First-principles data

4H-SiC:V (P63mc, [V] = 1.3×10²¹ cm⁻³, 2.78% of C sites) (neutral dopants in a periodic supercell, hexagonal site with 4 Si neighbours, lattice fixed at the undoped host's r2SCAN values, site symmetry m, without spin-orbit coupling) was studied in LAK on r2SCAN geometries (remark: not checked against measurements; another form is close in energy, and other methods may prefer it), where its calculated mean energy of the second-lowest minority-spin V d level in the gap (above the valence band edge) equals 1.93 eV, its calculated bottom of the second-lowest minority-spin V d level in the gap (above the valence band edge) equals 1.86 eV, its calculated top of the second-lowest minority-spin V d level in the gap (above the valence band edge) equals 1.99 eV, its filling of the second-lowest minority-spin V d level in the gap equals 100 % and its share on V of the second-lowest minority-spin V d level in the gap equals 59 %.